Calculated properties

compound, functional, remark, activation barrier from the adsorbed reactant [eV]
formation of ring-opened SiSiSi* from cyclo[SiSiSi]* on molybdenum (321), r²SCAN+rVV10//rev-vdW-DF2, the same calculation in rev-vdW-DF2 missed its lab check; an adsorbate's atoms are at most weakly bonded to each other; the saddle has no imaginary mode on a rigid slab, 0.12
the reaction Ru(cyclo[CCHCHCHCH])(CH3)(CO)2* → Ru(CH3)(CO)2* + cyclo[CCHCHCHCH]* on Ru(0001), optB88-vdW//rev-vdW-DF2, the same calculation in rev-vdW-DF2 missed its lab check, 0.99
surface step BHOC(CH3)(CHC(CH3)(O))* → BOC(CH3)(CHC(CH3)(O))* + H* on the Rh(211) surface, r²SCAN+rVV10//rev-vdW-DF2, the same calculation in rev-vdW-DF2 missed its lab check; a bond is so stretched that an adsorbate may be little more than its pieces; the slab's lower magnetic state isn't used, 0.00